We ran PBE0-D3(BJ)//ωB97X-D3(BJ) on dissociative electron attachment to gas-phase Si2HCl5 producing SiCl3⁻ and SiHCl2 (parent molecule: pentachlorodisilane) (remark: not checked against measurements) and found that its thermodynamic energy threshold E_thr at 0 K is 0.36 eV.